Simulation summary

According to r2SCAN, Sc₂Nb₂C₃ (C2/m, #12) has a Sc 3d projected DOS at the Fermi level (states/eV per Sc atom) of 0.56, a Nb 4d projected DOS at the Fermi level (states/eV per Nb atom) of 0.77 and a C 2p projected DOS at the Fermi level (states/eV per C atom) of 0.13.
According to r2SCAN, Ti₅Ir₄Zn (P4/mmm, #123) has a Ti 3d projected DOS at the Fermi level (states/eV per Ti atom) of 1.20, an Ir 5d projected DOS at the Fermi level (states/eV per Ir atom) of 0.70 and a Zn 3d projected DOS at the Fermi level (states/eV per Zn atom) of 0.019.
According to r2SCAN, Ba₈PtGa₂ (C2/m, #12) has a Ba 5d projected DOS at the Fermi level (states/eV per Ba atom) of 0.49, a Pt 5d projected DOS at the Fermi level (states/eV per Pt atom) of 0.083, a Ga 4s projected DOS at the Fermi level (states/eV per Ga atom) of 0.011 and a Ga 4p projected DOS at the Fermi level (states/eV per Ga atom) of 0.74.
At the r2SCAN level, LaRh₂Sn₂ (P4/nmm, #129) shows a La 5d projected DOS at the Fermi level (states/eV per La atom) of 0.79, a La 4f projected DOS at the Fermi level (states/eV per La atom) of 0.090, a Rh 4d projected DOS at the Fermi level (states/eV per Rh atom) of 0.55, a Sn 5s projected DOS at the Fermi level (states/eV per Sn atom) of 0.048 and a Sn 5p projected DOS at the Fermi level (states/eV per Sn atom) of 0.43.
At the r2SCAN level, Ca₂AuZn₇ (P-4m2, #115) shows a Ca 3d projected DOS at the Fermi level (states/eV per Ca atom) of 0.67, an Au 5d projected DOS at the Fermi level (states/eV per Au atom) of 0.068 and a Zn 3d projected DOS at the Fermi level (states/eV per Zn atom) of 0.007.
At the r2SCAN level, LaNiPtAl₅ (Imm2, #44) shows a La 5d projected DOS at the Fermi level (states/eV per La atom) of 0.42, a La 4f projected DOS at the Fermi level (states/eV per La atom) of 0.092, a Ni 3d projected DOS at the Fermi level (states/eV per Ni atom) of 0.27, a Pt 5d projected DOS at the Fermi level (states/eV per Pt atom) of 0.15 and an Al 3p projected DOS at the Fermi level (states/eV per Al atom) of 0.20.
At the r2SCAN level, CaCo₄Si₆ (I-42m, #121) shows a Ca 3d projected DOS at the Fermi level (states/eV per Ca atom) of 0.11, a Co 3d projected DOS at the Fermi level (states/eV per Co atom) of 0.51 and a Si 3p projected DOS at the Fermi level (states/eV per Si atom) of 0.16.
At the r2SCAN level, Sc5MoRu6 (Immm) shows a Sc 3d projected DOS at the Fermi level (states/eV per Sc atom) of 0.30, a Mo 4d projected DOS at the Fermi level (states/eV per Mo atom) of 0.50 and a Ru 4d projected DOS at the Fermi level (states/eV per Ru atom) of 0.32.
According to r2SCAN, Pd₃AuGa₄ (R3, #146) has a Pd 4d projected DOS at the Fermi level (states/eV per Pd atom) of 0.12, an Au 5d projected DOS at the Fermi level (states/eV per Au atom) of 0.062, a Ga 4s projected DOS at the Fermi level (states/eV per Ga atom) of 0.069 and a Ga 4p projected DOS at the Fermi level (states/eV per Ga atom) of 0.14.
At the r2SCAN level, NbPtGa₂ (P4/mmm, #123) shows a Nb 4d projected DOS at the Fermi level (states/eV per Nb atom) of 1.04, a Pt 5d projected DOS at the Fermi level (states/eV per Pt atom) of 0.44, a Ga 4s projected DOS at the Fermi level (states/eV per Ga atom) of 0.064 and a Ga 4p projected DOS at the Fermi level (states/eV per Ga atom) of 0.11.
At the r2SCAN level, Y₂Au₄ZnAl₃ (P-4m2, #115) shows an Y 4d projected DOS at the Fermi level (states/eV per Y atom) of 0.97, an Au 5d projected DOS at the Fermi level (states/eV per Au atom) of 0.096, a Zn 3d projected DOS at the Fermi level (states/eV per Zn atom) of 0.011 and an Al 3p projected DOS at the Fermi level (states/eV per Al atom) of 0.45.
At the r²SCAN+U+rVV10 level, RbAgMn₂Br₈ (P-3, #147) shows an Ag 4d projected DOS at the Fermi level (states/eV per Ag atom) of 0.18, a Mn 3d projected DOS at the Fermi level (states/eV per Mn atom) of 0.093 and a Br 4p projected DOS at the Fermi level (states/eV per Br atom) of 0.25.
At the r2SCAN level, TiV₂Fe₃ (P4/mmm, #123) shows a Ti 3d projected DOS at the Fermi level (states/eV per Ti atom) of 0.51, a V 3d projected DOS at the Fermi level (states/eV per V atom) of 0.65 and a Fe 3d projected DOS at the Fermi level (states/eV per Fe atom) of 0.61.
At the r2SCAN level, Ta₃Ga (Cmcm, #63) shows a Ta 5d projected DOS at the Fermi level (states/eV per Ta atom) of 0.44, a Ga 4s projected DOS at the Fermi level (states/eV per Ga atom) of 0.010 and a Ga 4p projected DOS at the Fermi level (states/eV per Ga atom) of 0.10.
According to r2SCAN, Cu2Au4Ge (Cmmm) has a Cu 3d projected DOS at the Fermi level (states/eV per Cu atom) of 0.12, an Au 5d projected DOS at the Fermi level (states/eV per Au atom) of 0.12, a Ge 4s projected DOS at the Fermi level (states/eV per Ge atom) of 0.056 and a Ge 4p projected DOS at the Fermi level (states/eV per Ge atom) of 0.54.
At the r2SCAN level, EuGaGe (P6₃/mmc, #194) shows a Eu 5d projected DOS at the Fermi level (states/eV per Eu atom) of 0.53, a Eu 4f projected DOS at the Fermi level (states/eV per Eu atom) of 0.62, a Ga 4s projected DOS at the Fermi level (states/eV per Ga atom) of 0.027, a Ga 4p projected DOS at the Fermi level (states/eV per Ga atom) of 0.22, a Ge 4s projected DOS at the Fermi level (states/eV per Ge atom) of 0.010 and a Ge 4p projected DOS at the Fermi level (states/eV per Ge atom) of 0.15.